* trigonal NbSiCSn (P3m1): DFT-PBE density of states within about 0.4 eV of the Fermi energy 0.715 states/eV per atom
* monoclinic Zr$_{4}$GeSb$_{7}$ (Pm), (001) plane strained biaxially by +1.6%, remaining dimensions unchanged: DFT-PBEsol density of states within about 0.4 eV of the Fermi energy 0.322 states/eV per atom, average in-plane stress (σ$_{xx}$ + σ$_{yy}$)/2 (tensile > 0) 3.466 GPa
* monoclinic Nb$_{2}$Re$_{2}$Se$_{7}$Te (Pm), +3% (001) biaxial strain: PBE+D3(BJ) density of states within about 0.4 eV of the Fermi energy 0.591 states/eV per atom, ΔE vs. the undeformed cell 20.24 meV atom⁻¹, average in-plane stress (σ$_{xx}$ + σ$_{yy}$)/2 (tensile > 0) 4.987 GPa
* V3Hf2Ta3C8 (Pm), +1% biaxial strain in the (100) plane: r²SCAN+rVV10 density of states within about 0.4 eV of the Fermi energy 0.447 states/eV per atom
* WMoN2 (Cc): DFT (r2SCAN) density of states within about 0.4 eV of the Fermi energy 0.316 states/eV per atom
* orthorhombic HfPtTi (Pnma), 10 GPa: r²SCAN+D3(BJ) density of states within about 0.4 eV of the Fermi energy 0.742 states/eV per atom
* KNb4O5F (P4/mmm): SCAN density of states within about 0.4 eV of the Fermi energy 0.200 states/eV per atom
* monoclinic W$_{2}$Nb$_{2}$Se$_{7}$Te (Pm), +3% (001) biaxial strain: r²SCAN+D3(BJ) density of states within about 0.4 eV of the Fermi energy 0.417 states/eV per atom, ΔE vs. the undeformed cell 22.95 meV atom⁻¹, average in-plane stress (σ$_{xx}$ + σ$_{yy}$)/2 (tensile > 0) 5.475 GPa
* tetragonal La$_{2}$NiIn$_{5}$Ga$_{5}$ (I$\bar{4}$m2), -0.8% (001) biaxial strain: WC density of states within about 0.4 eV of the Fermi energy 0.386 states/eV per atom
* triclinic AgNbOH$_{3}$ (P$\bar{1}$): RPBE density of states within about 0.4 eV of the Fermi energy 0.271 states/eV per atom
* tetragonal Co$_{3}$Pd$_{2}$ (I4/mmm), FM: DFT (LDA) density of states within about 0.4 eV of the Fermi energy 1.087 states/eV per atom, DOS spin polarization near E$_{F}$ -65.13 %, maximum local spin moment 1.896 Bohr magnetons
* trigonal ZrSiCSn (P3m1), lattice parameters set to PbSiCSn values: DFT (LDA) density of states within about 0.4 eV of the Fermi energy 0.569 states/eV per atom
* monoclinic Pt$_{3}$Co$_{5}$Si$_{8}$ (Cm): DFT (r2SCAN) density of states within about 0.4 eV of the Fermi energy 0.239 states/eV per atom
* monoclinic Au$_{3}$AlGa$_{2}$S$_{3}$Se$_{3}$ (Cm): r²SCAN+D3(BJ) density of states within about 0.4 eV of the Fermi energy 0.204 states/eV per atom
* AgRu (P-6m2): PW91 density of states within about 0.4 eV of the Fermi energy 1.325 states/eV per atom
* monoclinic WMo$_{3}$N$_{2}$ (Cm): LAK density of states within about 0.4 eV of the Fermi energy 0.567 states/eV per atom
* NbPt2Ta3 (Pmc21): DFT (r2SCAN) density of states within about 0.4 eV of the Fermi energy 0.652 states/eV per atom
* orthorhombic TiTaCo$_{2}$Al$_{8}$ (Imm2): DFT-PBEsol density of states within about 0.4 eV of the Fermi energy 0.659 states/eV per atom, DOS spin polarization near E$_{F}$ 0.72 %, maximum local spin moment 0.235 Bohr magnetons
* trigonal TaNb$_{3}$S$_{8}$ (P3m1): GFN1-xTB (tight binding) density of states within about 0.4 eV of the Fermi energy 0.910 states/eV per atom
* orthorhombic HfTaNbTiO$_{8}$ (Cmm2): TPSS density of states within about 0.4 eV of the Fermi energy 0.385 states/eV per atom, DOS spin polarization near E$_{F}$ 63.73 %, maximum local spin moment 0.767 Bohr magnetons
* monoclinic Ti$_{3}$SiSe$_{8}$ (C2/m), (100) plane strained biaxially by -2.4%, remaining dimensions unchanged: GFN1-xTB (tight binding) density of states within about 0.4 eV of the Fermi energy 1.115 states/eV per atom, ΔE vs. the undeformed cell 13.10 meV atom⁻¹, average in-plane stress (σ$_{xx}$ + σ$_{yy}$)/2 (tensile > 0) -5.026 GPa
* trigonal Re$_{4}$S$_{3}$Se$_{5}$ (P3m1): PBE+D3(BJ) density of states within about 0.4 eV of the Fermi energy 0.677 states/eV per atom
* trigonal Ti$_{3}$V$_{2}$S$_{2}$Se$_{8}$ (P3m1): DFT (LDA) density of states within about 0.4 eV of the Fermi energy 0.514 states/eV per atom, DOS spin polarization near E$_{F}$ 8.59 %, maximum local spin moment 0.690 Bohr magnetons
* rhombohedral Cu$_{6}$InAuS$_{4}$ (R$\bar{3}$), (10$\bar{1}$0) plane strained biaxially by -1.5%, remaining dimensions unchanged: DFT-PBEsol (remark: doubtful) density of states within about 0.4 eV of the Fermi energy 0.233 states/eV per atom
* PdPt2Co3O6 (C2/m), at 16 GPa: DFT (r2SCAN) density of states within about 0.4 eV of the Fermi energy 0.178 states/eV per atom
* monoclinic Hf$_{6}$CN$_{5}$ (C2/m), ε_[100] = -1.6%, uniaxial: DFT-PBE density of states within about 0.4 eV of the Fermi energy 0.267 states/eV per atom, ΔE vs. the undeformed cell 4.985 meV atom⁻¹, applied uniaxial stress (σ > 0 for tension) -8.473 GPa
* beta-tantalum metal (P4$_{2}$/mnm), +1% (001) biaxial strain: DFT-PBE density of states within about 0.4 eV of the Fermi energy 0.875 states/eV per atom, ΔE vs. the undeformed cell 3.285 meV atom⁻¹, average in-plane stress (σ$_{xx}$ + σ$_{yy}$)/2 (tensile > 0) 2.835 GPa
* monoclinic Ta$_{3}$VC$_{4}$ (P2$_{1}$/m), -2% (001) biaxial strain: DFT-PBEsol density of states within about 0.4 eV of the Fermi energy 0.371 states/eV per atom, ΔE vs. the undeformed cell 17.65 meV atom⁻¹, average in-plane stress (σ$_{xx}$ + σ$_{yy}$)/2 (tensile > 0) -13.60 GPa
* trigonal WV$_{3}$Se$_{6}$Te$_{2}$ (P3m1), lattice parameters set to WMo$_{3}$Se$_{6}$Te$_{2}$ values: DFT-PBE density of states within about 0.4 eV of the Fermi energy 0.368 states/eV per atom, DOS spin polarization near E$_{F}$ -25.82 %, maximum local spin moment 1.299 Bohr magnetons
* pyrite-type ruthenium(IV) oxide: DFT-PBEsol density of states within about 0.4 eV of the Fermi energy 0.486 states/eV per atom, relative energy (rutile phase = 0) 45.72 meV atom⁻¹
* orthorhombic NbWMo$_{2}$Se$_{8}$ (Pmm2), +3% (010) biaxial strain: rev-vdW-DF2 (remark: doubtful) density of states within about 0.4 eV of the Fermi energy 0.278 states/eV per atom
* MnP-type platinum silicide: DFT-PBEsol density of states within about 0.4 eV of the Fermi energy 0.251 states/eV per atom